Calculated properties

When the band of the wag of H bonded to B and Ge (mixed with the rock of BH2 bonded to two Ge; twist of BH2 bonded to two Ge; one mode per cell) at the reacting site after the step B2H6(g) → BH3* + BH3(g) (at the two atoms of one dimer (bare Ge and bare Ge)) on otherwise H-covered Si(001)-2×1, with its top layer of Ge (2.4 nm² cell) is calculated with rev-vdW-DF2 (remark: not checked against measurements; the product may have lower forms), the infrared intensity (per cell, field normal to the surface) is 0.0 km/mol.

We ran DFT-PBEsol on the band of the antisymmetric C-H stretch of CH3 bonded to N (the 3rd highest in wavenumber of 3 such; 2 modes per cell) at the reacting site after the step O-H* + O-Hf(C5H5)(NMe2)2* → (O)2Hf(C5H5)(NMe2)* + HNMe2 (earlier: HfCp(NMe2)3 binds at O-H and loses NMe2 as HNMe2) on amorphous SiO2 surface with 4.1 OH groups per nm² (1.5 nm² cell) (remark: not checked against measurements; one small patch, and a learned potential made the glass; the product may have lower forms) and found that its infrared intensity (per cell, field normal to the surface) is 19 km/mol.

We ran DFT-PBEsol on the band of the bend of OH bonded to two Hf (the lower in wavenumber of 2 such; 2 modes per cell) at the reacting site before the step O-H* + MoO2Cl2 → O-MoO2Cl* + HCl on OH-covered monoclinic HfO2(-111) (2.3 terminal OH nm⁻², 2.3 bridging OH nm⁻²) (1.3 nm² cell) (remark: not checked against measurements) and found that its infrared intensity (per cell, field normal to the surface) is 44 km/mol.

We ran DFT-PBEsol on the band of the symmetric N-H stretch of weakly hydrogen-bonded NH2 bonded to Si (3 modes per cell) at the reacting site before the step N-H* + Hf(OMe)4 → N-Hf(OMe)3* + MeOH on β-Si3N4(0001) with 6.0 NH2 and 6.0 NH per nm² (1.5 nm² cell) (remark: not checked against measurements) and found that its infrared intensity (per cell, field normal to the surface) is 7.4 km/mol.

We ran rev-vdW-DF2 on the band of the N-H stretch of NH bonded to three Al (one mode per cell) at the reacting site after the step N2H4(g) → N2H3* + H* (at two bonded surface atoms (bare Al and bare N)) on clean AlN(10-10) (1.2 nm² cell) (remark: not checked against measurements; the product may have lower forms) and found that its infrared intensity (per cell, field normal to the surface) is 3.0 km/mol.

We ran r2SCAN+rVV10 on the band of the antisymmetric C-H stretch of CH3 bonded to N (the lower in wavenumber of 2 such; 2 modes per cell) at the reacting site after the step O-H* + SiMe2(NMe2)2 → O-SiMe2(NMe2)* + HNMe2 on hydroxyl-terminated α-Al2O3(0001) (15.3 μ-OH/nm²) (1.4 nm² cell) (remark: not checked against measurements; the product may have lower forms) and found that its infrared intensity (per cell, field normal to the surface) is 18 km/mol.

When the band of the O-H stretch of OH bonded to Ga (one mode per cell) on amorphous InGaZnO4 surface with 6.9 OH groups per nm² (1.2 nm² cell) is calculated with r2SCAN+rVV10 (remark: not checked against measurements; one small patch, and a learned potential made the glass), the infrared intensity (per cell, field normal to the surface) is 9.5 km/mol.